First-principles data

the gas-phase protolysis CrO2Cl2 + (CH3)2NNH2 → CrO2(CH3N(CH3)NH)Cl + HCl | transition-state theory with Eckart tunneling on PBE0-D3(BJ)//ωB97X-D3(BJ) (remark: the same calculation in ωB97M-V missed its lab check on rates; part of the path wasn't followed, so the barrier may be higher) | log10 k<sub>HPL</sub> at 100 °C (k in cm³/molecule/s) -18.3 | log10 k<sub>HPL</sub> at 200 °C (k in cm³/molecule/s) -17.8 | log10 k<sub>HPL</sub> at 300 °C (k in cm³/molecule/s) -17.4 | log10 k<sub>HPL</sub> at 400 °C (k in cm³/molecule/s) -17.1